PBEsol run on Si: silicon with 1 B and 3 N added, and 3 Si removed, structure 653fd5 finished: energy difference ΔE with respect to the starting configuration = 1.26 eV